optB88-vdW//rev-vdW-DF2 gives the reaction NiO(EtCp)* → NiO* + (EtCp)* on Ni(111) (remark: the same calculation in rev-vdW-DF2 missed its lab check; the saddle has no imaginary mode on a rigid slab; close to its periodic image, so may depend on the cell's size; DFT didn't follow the whole path) a reaction barrier measured from the adsorbed reactant of 0.64 eV.

rev-vdW-DF2 gives the surface reaction MoCl₄_ads → MoCl₃_ads + Cl_ads on single-crystal Mo(110) (remark: this method missed its lab check; the barrier may be too low, as DFT didn't follow the whole path; it probably has a faster way to split; the top lies below the separated reactants or products) a reaction barrier measured from the adsorbed reactant of 0.17 eV and an apparent activation energy relative to the gas-phase reactant of -5.58 eV.

RPBE//rev-vdW-DF2 predicts that the CHCHCHCHCH(a) → CHCHCCHCH(a) + H(a) step on the C49-TiSi₂(021) slab terminated by Si (bulk cell with a < c < b) (remark: the barrier may be too low, as DFT didn't follow the whole path) has a reaction barrier measured from the adsorbed reactant of 0.38 eV.

optB88-vdW//rev-vdW-DF2 gives the reaction Al(CH3CH(CH2)CH3)2F* → Al(CH3CH(CH2)CH3)F* + CH3CH(CH2)CH3* on Al/Rh-terminated RhAl(110) (remark: the same calculation in rev-vdW-DF2 missed its lab check) a reaction barrier measured from the adsorbed reactant of 0.46 eV and an apparent activation energy relative to the gas-phase reactant of -1.78 eV.

rev-vdW-DF2 predicts that the reaction Rh(cod)(Cp)* → Rh(cyclo[CCHCHCHCH])(cod)* + H* on Rh(111) precovered with 5.1 O per nm² (1.57 nm² cell, cod: 1,5-cyclooctadiene) (remark: this method missed its lab check on clean surfaces' barriers; the barrier may be too high, as the path starts above the reactants' lowest state) has a reaction barrier measured from the adsorbed reactant of 0.57 eV and an ETS(covered) − ETS(clean), both relative to the gas phase of 0.14 eV.

rev-vdW-DF2 gives the reaction Mo(N(CH3)2)3* → Mo(N(CH3)2)2* + N(CH3)2* on Si-terminated hexagonal MoSi2(10-11) (remark: this method missed its lab check; the saddle has no imaginary mode on a rigid slab) a reaction barrier measured from the adsorbed reactant of 0.07 eV.

r²SCAN+rVV10//rev-vdW-DF2 gives the reaction Ru(CH3)Cp(CO)2* → RuCp(CO)2* + CH3* on Ru(0001) (remark: the same calculation in rev-vdW-DF2 missed its lab check; it probably has a faster way to split) a reaction barrier measured from the adsorbed reactant of 0.42 eV and an apparent activation energy relative to the gas-phase reactant of -2.91 eV.

RPBE//rev-vdW-DF2 gives the reaction BC* → B* + C* on Al/Sc-terminated Al3Sc(111) a reaction barrier measured from the adsorbed reactant of 1.13 eV.

r²SCAN+rVV10//rev-vdW-DF2 predicts that the bond-breaking step that turns adsorbed HCN into adsorbed CN plus hydrogen adatom on Al/Ni-terminated NiAl(110) (remark: the same calculation in rev-vdW-DF2 missed its lab check) has a reaction barrier measured from the adsorbed reactant of 1.09 eV and an apparent activation energy relative to the gas-phase reactant of -0.43 eV.

rev-vdW-DF2 gives the reaction Ti(NH2)(Cp)* → Ti(NH2)* + (Cp)* on N/Ti-terminated TiN(100) (remark: this method missed its lab check) a reaction barrier measured from the adsorbed reactant of 2.16 eV.

optB88-vdW//rev-vdW-DF2 predicts that the reaction cyclo[CH(SiH)CHCHCHCH]* → (Cp)* + SiH* on Si-terminated NbSi2(10-12) (remark: the same calculation in rev-vdW-DF2 missed its lab check) has a reaction barrier measured from the adsorbed reactant of 0.43 eV.

optB88-vdW//rev-vdW-DF2 gives the dissociation of adsorbed CH₃CH to adsorbed CH₃ and CH on Si-terminated TiSi(210) (lattice constants b < c < a) (remark: the same calculation in rev-vdW-DF2 missed its lab check) a reaction barrier measured from the adsorbed reactant of 1.64 eV.

rev-vdW-DF2 predicts that the reaction Ti(N(CH3)2)2Cl2* → Ti(CH3NCH2)(N(CH3)2)Cl2* + H* on Al-terminated γ-TiAl(110) (remark: this method missed its lab check) has a reaction barrier measured from the adsorbed reactant of 1.35 eV and an apparent activation energy relative to the gas-phase reactant of -0.97 eV.

rev-vdW-DF2 gives dissociation of adsorbed TaF₅ into TaF₄* and F* on Al-terminated Al₃Ta(110) (remark: this method missed its lab check) a reaction barrier measured from the adsorbed reactant of 0.11 eV and an apparent activation energy relative to the gas-phase reactant of -2.10 eV.

rev-vdW-DF2 predicts that splitting of chemisorbed or physisorbed Al(C₂H₅)₃Cl into Al(C₂H₅)₂Cl* + C₂H₅* on aluminum-terminated θ-CuAl₂(001) (remark: this method missed its lab check) has a reaction barrier measured from the adsorbed reactant of 0.36 eV.

rev-vdW-DF2 gives dissociation of adsorbed MoCl₅ into MoCl₄* and Cl* on Si-terminated Mo₃Si(110) (remark: this method missed its lab check; the saddle has no imaginary mode on a rigid slab; it probably has a faster way to split) a reaction barrier measured from the adsorbed reactant of 0.19 eV and an apparent activation energy relative to the gas-phase reactant of -3.53 eV.

RPBE//rev-vdW-DF2 predicts that the bond-breaking step that turns adsorbed SiF₂I into adsorbed SiF₂ plus iodine adatom on Ni/Si-terminated NiSi(111) has a reaction barrier measured from the adsorbed reactant of 0.24 eV.

rev-vdW-DF2 predicts that the elementary step RuCl(CO)₃* + * → RuCl(CO)₂* + CO* on Al-terminated RuAl(100) (remark: this method missed its lab check; the saddle has no imaginary mode on a rigid slab) has a reaction barrier measured from the adsorbed reactant of 0.54 eV.

r²SCAN+rVV10//rev-vdW-DF2 predicts that the reaction CH* → C* + H* on Si-terminated TaSi2(10-12) (remark: the same calculation in rev-vdW-DF2 missed its lab check; the surface itself rearranges) has a reaction barrier measured from the adsorbed reactant of 1.59 eV.

RPBE//rev-vdW-DF2 gives the dissociation of adsorbed Al(N(CH₃)₃) into Al* and N(CH₃)₃* on Ir(111) a reaction barrier measured from the adsorbed reactant of 1.39 eV.

RPBE//rev-vdW-DF2 predicts that the reaction Ru(tmm)(CO)* → Ru(tmm)* + CO* on Ru/Si-terminated CsCl-type RuSi(110) (tmm: trimethylenemethane) has a reaction barrier measured from the adsorbed reactant of 0.29 eV.

r²SCAN+rVV10//rev-vdW-DF2 gives the formation of MoN* and F* from MoNF* on the Mo/N-terminated β-Mo₂N(001) slab (remark: the same calculation in rev-vdW-DF2 missed its lab check) a reaction barrier measured from the adsorbed reactant of 1.29 eV.

RPBE//rev-vdW-DF2 predicts that SiH₃I(ads) → SiH₂I(ads) + H(ads) on Si-terminated IrSi(011) (axes b < a < c) (remark: the saddle has no imaginary mode on a rigid slab; it probably has a faster way to split; the saddle is mainly another motion than the bond's breaking; the reactant is unbound in this method, so this means little) has a reaction barrier measured from the adsorbed reactant of 0.02 eV.

optB88-vdW//rev-vdW-DF2 gives the reaction NH* → H* + N* on Al/Ir-terminated IrAl(110) (remark: the same calculation in rev-vdW-DF2 missed its lab check) a reaction barrier measured from the adsorbed reactant of 1.55 eV.